crystal	system	functional	remark	NQCC C_Q for ¹⁷O [MHz]	EFG asymmetry parameter η
low-density a-InGaZnO4 (ρ = 4.75 g/cm³)	O atom (bonded to 1 In, 1 Ga and 1 Zn; to 2 In, 1 Ga and 1 Zn without the defect; 3.86 Å from the defect) at an O vacancy holding two H (charge +2; as one H on metal and a hydroxyl; the missing O was bonded to 2 In and 1 Zn; nearest metals In at 2.0 Å, Zn at 2.5 Å, Zn at 2.8 Å, Zn at 3.7 Å and Ga at 4.0 Å)	r²SCAN	such values missed their lab check; a learned potential made the glass; includes a lasting rearrangement of the glass	4.84	0.66